{"compound": "Si(nPr)(OMe)3 adsorbed on amorphous SiO2 with 4.1 F per nm²", "system": "0.69 intact molecules per nm²", "method": "r²SCAN+rVV10", "remark": "not checked against measurements; one small patch, and a learned potential made the glass; the surface is metastable, as it has a lower form", "adsorption energy, negative when adsorption is favourable [eV]": -0.85}
{"compound": "F-precovered Mo(110) (10.7 F per nm²) with adsorbed SiH4", "system": "slab area 1.12 × 10⁻¹⁴ cm² per cell", "method": "r²SCAN+rVV10//rev-vdW-DF2", "remark": "the same calculation in rev-vdW-DF2 missed its lab check on clean surfaces; the layer rearranges into a higher form than its reference, and a lower one may exist; an adsorbed state may be short-lived; it may split as it lands; the layer has a lower arrangement that the search missed", "surface binding energy of the adsorbate, Eb (negative if bound) [eV]": -1.61, "change in adsorption energy relative to the clean surface (positive = weaker binding) [eV]": 1.18}